{"formula": "monoclinic HfO2", "sg": "P21/c", "case": "In on Hf's site next to La on Hf's site, charge -1, spin 1/2, about C1 symmetry, nucleus: Hf with 7 O at 2.05 to 2.21 Å, 2.18 Å from the atom with the most spin", "xc": "hybrid DFT (HSE06)", "remark": "this charge is never the stable one", "atomic spin population (Voronoi partitioning) [electrons]": -0.006, "PAW-sphere p spin population of the atom [electrons]": -0.001, "atomic d spin population ρd (PAW sphere) [electrons]": -0.005}